| compound | symmetry | theory | theoretical least direct gap [eV] | measured |
|---|---|---|---|---|
| BaAlSiH | #156 | HSE06 hybrid DFT | 1.64 | - |
| sphalerite (ZnS) | - | HSE06 hybrid DFT | 3.38 | band gap 3.84 eV (β, zincblende) |
| Ba₂CuO₂Cl | #166 | HSE06 hybrid DFT | 3.88 | - |
| Sr2AgO2Br | R-3m | HSE06 hybrid DFT | 4.35 | - |